DFT results

formula	system	functional	transition-state interatomic distance of the H–C bond made in the reaction [angstrom]	transition-state interatomic distance of the Fe–H bond made in the reaction [angstrom]	R(H-H) in the transition-state geometry, bond broken [angstrom]	TS bond length r(Fe–C), shortest of 5 bonds broken in the reaction [angstrom]	TS bond length r(Fe–C), longest of 5 bonds broken in the reaction [angstrom]	lower bound on the TS imaginary frequency [cm-1]
low-cristobalite SiO2(101) with 4.9 single silanol groups per square nanometre	reaction O-Fe(C5H5)* + H2 → O-FeH* + CpH (co-reactant's ligand exchange; following O-H* + FeCp2 → O-Fe(C5H5)* + CpH; the grafted Fe is bonded to one O and one OH of the surface), cell cross-section 1.63 nm² parallel to the surface	r2SCAN+rVV10	1.40	1.70	1.16	2.17	3.12	1222